compound, symmetry, theory, remark, energy of mixing from ZrPtGa and ZrPtAl in the P-62m structure [meV/atom]
Ga2AlPt3Zr3, No. 38, PET-OMAD-S (machine-learned potential), doubtful: the cell and its end members may not have kept one structure, -3.272
Zr3Pt3Al2Ga, Amm2, PET-OMAD-S (machine-learned potential), doubtful: the cell and its end members may not have kept one structure, -2.646